DFT-PBEsol gives CaTiO3 (space group R3m) a hole mass (harmonic mean over directions) of 1.228 m_e. DFT-PBEsol gives Zn3In2O6 (space group R3m) a hole mass (harmonic mean over directions) of 0.697 m_e. DFT (LDA) gives CdZnSn2O6 (space group R3) (-1.5% biaxial strain in the (10-10) plane) (remark: doubtful) a hole mass (harmonic mean over directions) of 2.393 m_e and an energy relative to the unstrained cell of 4.219 meV/atom. DFT (r2SCAN) gives Ti2GeO6 (space group C2) (remark: doubtful) a hole mass (harmonic mean over directions) of 3.770 m_e. mBJ predicts that InSbSe3 (space group R3m) (under biaxial strain of +0.75% in the (0001) plane) has a hole mass (harmonic mean over directions) of 0.635 m_e. PW91 predicts that LuScTa2O8 (space group Cm) (-2% uniaxial strain along [100]) has a hole mass (harmonic mean over directions) of 7.646 m_e, an energy relative to the unstrained cell of 3.284 meV/atom and a uniaxial stress, positive in tension of -3.512 GPa. vdW-DF-cx predicts that ordered Hf0.25Zr0.75O2 (space group Amm2) (under biaxial strain of -3% in the (001) plane) (remark: doubtful) has a hole mass (harmonic mean over directions) of 1.206 m_e. r2SCAN+D3(BJ) gives LaBiAl2O6 (space group P42/mcm) (under biaxial strain of -3% in the (001) plane) a hole mass (harmonic mean over directions) of 0.548 m_e, an energy relative to the unstrained cell of 24.70 meV/atom and a mean in-plane stress, positive in tension of -12.69 GPa. DFT-PBEsol predicts that ordered Mg0.4Zn0.6O (space group Imm2) (under biaxial strain of -2.25% in the (001) plane) (remark: doubtful) has a hole mass (harmonic mean over directions) of 0.772 m_e. rev-vdW-DF2 predicts that AlB5N3P3 (space group P-6m2) has a hole mass (harmonic mean over directions) of 0.203 m_e. DFT (r2SCAN) gives Zn3GaAlO6 (space group R3m) (+3% uniaxial strain along [0001]) a hole mass (harmonic mean over directions) of 1.241 m_e. DFT (r2SCAN) predicts that YSc2Ga2N5 (space group R3m) has a hole mass (harmonic mean over directions) of 0.664 m_e. DFT-PBE gives ordered SrHf0.5Ti0.5O3 (space group P4/m) (biaxially strained by +1.5% in the (001) plane, cell otherwise fixed) a hole mass (harmonic mean over directions) of 1.284 m_e, an energy relative to the unstrained cell of 5.889 meV/atom and a mean in-plane stress, positive in tension of 5.018 GPa. DFT-PBEsol predicts that Cd3Zn2Se5 (space group R3m) has a hole mass (harmonic mean over directions) of 0.176 m_e. DFT (r2SCAN) gives a sheet of Mo2S3Se a hole mass (harmonic mean over directions) of 2.807 m_e. DFT-PBE predicts that KMgAs (space group P4/nmm) (remark: doubtful) has a hole mass (harmonic mean over directions) of 0.655 m_e. r2SCAN+rVV10 predicts that ordered MoSe0.75S1.25 (space group Cm) has a hole mass (harmonic mean over directions) of 0.803 m_e. DFT (r2SCAN) gives Na2Mg2CS (space group P4mm) (under biaxial strain of -0.75% in the (001) plane) (remark: doubtful) a hole mass (harmonic mean over directions) of 1.135 m_e. DFT-PBEsol gives InGa2Al2Sb5 (space group Imm2) (remark: doubtful: the gap is so narrow that the bands may be inverted) a hole mass (harmonic mean over directions) of 0.062 m_e. DFT-PBEsol gives HfSn3O8 (space group P2/m) (+1.2% biaxial strain in the (001) plane) a hole mass (harmonic mean over directions) of 1.587 m_e, an energy relative to the unstrained cell of 2.818 meV/atom and a mean in-plane stress, positive in tension of 3.214 GPa. DFT-PBE gives ScInO3 (space group C2/m) a hole mass (harmonic mean over directions) of 2.801 m_e. DFT-PBE gives ordered InP0.875As0.125 (space group Cm) (under biaxial strain of -3% in the (010) plane) a hole mass (harmonic mean over directions) of 0.117 m_e, an energy relative to the unstrained cell of 18.11 meV/atom and a mean in-plane stress, positive in tension of -3.644 GPa. r2SCAN+rVV10 predicts that ordered GeSe0.5Te0.5 (space group Pmn21) ([001], [010] shear strain component = +3.38%) has a hole mass (harmonic mean over directions) of 0.205 m_e, an energy relative to the unstrained cell of 1.215 meV/atom and a shear stress of 0.432 GPa. DFT (r2SCAN) gives ordered Hf0.5Ti0.5O2 (space group C2/m) (under biaxial strain of +1.5% in the (001) plane) (remark: doubtful) a hole mass (harmonic mean over directions) of 2.698 m_e. DFT-PBE predicts that ordered Ga0.6Al0.4N (space group I-4m2) (uniaxial [001] strain of +1%) has a hole mass (harmonic mean over directions) of 0.499 m_e, an energy relative to the unstrained cell of 0.571 meV/atom and a uniaxial stress, positive in tension of 1.693 GPa. DFT-PBEsol gives Li2NbBiO6 (space group R3) (remark: doubtful) a hole mass (harmonic mean over directions) of 2.495 m_e. DFT (LDA) predicts that HfSn3S2Se6 (space group P3m1) (under biaxial strain of +1.6% in the (0001) plane) has a hole mass (harmonic mean over directions) of 0.505 m_e, an energy relative to the unstrained cell of 4.767 meV/atom and a mean in-plane stress, positive in tension of 1.965 GPa. DFT-PBEsol predicts that vacancy-ordered double perovskite Rb2SnCl6 (+3% [110] uniaxial strain, lateral dimensions fixed) (remark: doubtful) has a hole mass (harmonic mean over directions) of 1.540 m_e. DFT-PBEsol predicts that NaFeHf2O6 (space group I-42m) (remark: not the ground state; doubtful: the gap is so narrow that the bands may be inverted) has a hole mass (harmonic mean over directions) of 0.850 m_e. DFT-PBE gives hexagonal CsMgCl3 (space group P63/mmc) (biaxially strained by +1% in the (0001) plane, cell otherwise fixed) a hole mass (harmonic mean over directions) of 2.466 m_e, an energy relative to the unstrained cell of 0.298 meV/atom and a mean in-plane stress, positive in tension of 0.286 GPa. WC predicts that ordered Mg0.25Zn0.75O (space group P3m1) (uniaxial [1-100] strain of -0.8%) has a hole mass (harmonic mean over directions) of 0.661 m_e. DFT-PBEsol predicts that ordered Sc0.375In0.25Al0.375N (space group C2/m) ([100], [010] shear strain component = +3.38%) (remark: doubtful: the differences between the cells may be largely numerical noise or rounding) has a hole mass (harmonic mean over directions) of 0.504 m_e.